We ran binary-encounter-Bethe (BEB) theory on G0W0 levels//ωB97X-D3(BJ) on gaseous TeOCl2 (name: dichlorooxotellurium) (remark: not checked against measurements) and found that its electron energy at the ionization cross section maximum is 72 eV.
We ran HISS on an O vacancy with 2 N in place of 2 O beside it near the interface of Al2O3 on As-terminated In0.5Ga0.5As(001) (1.0 Å into the amorphous Al2O3 from interface 1, the upper As-terminated (001) face of In0.5Ga0.5As against Al2O3) (remark: one site in one model; one charge is only metastable; the glass itself may hold the carrier; includes a wider rearrangement of the stack; its depth differs with its charge; the same calculation in HSE06 missed its lab check) and found that its ε(0/-2) − E_VBM, In0.5Ga0.5As is 1.31 eV.
When the Mg_i defect in cubic diamond (C) (charge -2) is calculated with r2SCAN + T-matrix (remark: not checked against measurements), the lowest resonant phonon-scattering frequency, sharp or broad, from the scattering phase shifts is 8.2 THz.
We ran a mean-field microkinetic model on r2SCAN+rVV10//rev-vdW-DF2 (worse than guessing on published processes) on sequential thermal exposure of Ni/Si-terminated NiSi(010) (axes b < a < c) to Ni(CO)4, then SiH4, then H2 for NiSi ALD (doses: 10 Pa for 2 s then 100 Pa for 10 s then 100 Pa for 10 s, with 5 s purges) (remark: this model missed its lab check; growth from the precursor alone may be false; the model has no sink for the precursor's carbon, so any that stays limits growth; saturation is unsure, as dense layers rebuild the surface; unlimited, CVD-like growth from an endless supply of gas, off the film's composition, with solid C favoured) and found that its net number of Ni atoms deposited per unit area per cycle at 200 °C is 97 atoms/nm², its net number of Si atoms deposited per unit area per cycle at 200 °C is 200 atoms/nm², its net number of Ni atoms deposited per unit area per cycle at 400 °C is 11000 atoms/nm² and its net number of Si atoms deposited per unit area per cycle at 400 °C is 22000 atoms/nm².
We ran a mean-field microkinetic model on optB88-vdW//rev-vdW-DF2 (worse than guessing on published processes) on thermal ALD of CoSi onto the (100) surface of CoSi, Co/Si-terminated, from cobaltocene, Si2Cl6 and H2 in sequence (doses: 10 Pa for 2 s then 100 Pa for 10 s then 100 Pa for 10 s, with 5 s purges) (remark: this model missed its lab check; growth from the precursor alone may be false; the model has no sink for the precursor's carbon, so any that stays limits growth; some by-products' volatility is assumed; self-limited growth, off the film's composition) and found that its net number of Co atoms deposited per unit area per cycle at 400 °C is 2.1 atoms/nm² and its net number of Si atoms deposited per unit area per cycle at 400 °C is 0.71 atoms/nm².
When an O atom (bonded to C, and to Hf of the surface; accepting an H bond from N) of intact adsorbed CO2 on aminated (001) surface of monoclinic HfO2 with 3.8 bridging NH2 and 3.8 bridging OH groups per nm² (coverage 0.95 per nm²) is calculated with PBEsol ΔSCF on r2SCAN+rVV10 geometries (remark: its lab check passed, but had no case like this; the surface is metastable, as it has a lower form; at best metastable, as a reacted form is lower), the EB(O 1s) (adsorbate-free surface E_vac = 0, calibrated to one experimental line) is 535.92 eV and the O 1s chemical shift referenced to the substrate's own O 1s line is 1.11 eV.
We ran r2SCAN on HSE06 geometries on Ga on Zr's site next to Si on Zr's site in monoclinic ZrO2 [P21/c] (charge 0, spin 1/2, about C1 symmetry, nucleus: Zr with 7 O at 2.04 to 2.36 Å, 2.16 Å from the atom with the most spin) (remark: a lower, rearranged state exists) and found that its CQ(⁹¹Zr) is 28.6 MHz and its net spin within the atom's Voronoi cell is -0.005 electrons.
We ran r2SCAN+rVV10 on the reaction Ge-S + H2 → Ge-H + H-S of one molecule with one Ge-S bond in amorphous GeS2 (at one 2.33 Å bond picked for a low transition state, with the attacked Ge bonded to 4 S, and the leaving S to 3 Ge at angles of 76° and 81° to the bond) (remark: this method missed its lab check on reaction energies; a learned potential made the glass) and found that its reaction free energy (25 °C, 1 bar of each gas) is 0.12 eV, its reaction free energy (400 °C, 1 bar of each gas) is 0.58 eV and its reaction free energy (900 °C, 1 bar of each gas) is 1.19 eV.
When gaseous AsBr (name: arsenic monobromide) is calculated with G0W0@ωB97X-D3(BJ)//ωB97X-D3(BJ) (remark: not checked against measurements), the binding energy of occupied level 1 counted down from the HOMO, degenerate levels counted once is 9.0 eV, the binding energy of occupied level 2 counted down from the HOMO, degenerate levels counted once is 11.3 eV, the binding energy of occupied level 3 counted down from the HOMO, degenerate levels counted once is 11.9 eV, the binding energy of occupied level 4 counted down from the HOMO, degenerate levels counted once is 12.5 eV, the binding energy of occupied level 5 counted down from the HOMO, degenerate levels counted once is 17.5 eV and the binding energy of occupied level 6 counted down from the HOMO, degenerate levels counted once is 19.2 eV.
We ran HSE06 on Fe on Ga's site next to Ge on Ga's site in wurtzite GaN [P63mc] (in its lowest form at each charge) (remark: its two charges lie on unlike sites or axes; not checked against measurements) and found that its thermodynamic transition level ε(+1/0) relative to the valence band maximum at a hydrostatic volumetric strain of -1.5% is 2.231 eV, its thermodynamic transition level ε(+1/0) relative to the valence band maximum at a hydrostatic volumetric strain of +1.5% is 2.175 eV, its (+1/0) charge transition level above the VBM at -2% biaxial strain in the (001) plane is 2.201 eV, its (+1/0) charge transition level above the VBM at +2% biaxial strain in the (001) plane is 2.052 eV, its CTL (+1/0) from the valence band edge at -1% strain, [100] uniaxial loading, most favourable orientation is 2.158 eV and its CTL (+1/0) from the valence band edge at +1% strain, [100] uniaxial loading, most favourable orientation is 2.155 eV.
We ran r2SCAN ΔSCF on a nearest-neighbor Y_La–Hf_La pair in hexagonal La2O3 [P-3m1, #164] (charge +1, on the O site with 4 La at 2.37 to 2.45 Å, atom: Y with 7 O at 2.24 to 2.60 Å, part of the defect) (remark: such values missed their lab check, which had only other elements) and found that its Y 3d binding energy minus that of yttrium substituting for lanthanum in charge state 0 is -0.08 eV, its initial-state contribution to the Y 3d core-level shift relative to substitutional Y on the La site in charge state 0 is -0.14 eV and its Y 3d XPS shift due to final-state effects (referenced to yttrium substituting for lanthanum in the 0 charge state) is 0.06 eV.
We ran optB88-vdW//rev-vdW-DF2 on Rh(acac)3 adsorbed on Rh(211) precovered with 5.6 NH per nm² (1.78 nm² cell, acac: acetylacetonate) (remark: the same calculation in rev-vdW-DF2 missed its lab check on clean surfaces; it binds differently on the clean surface) and found that its coverage-induced change in adsorption energy from the clean surface (positive if weaker) is 1.30 eV.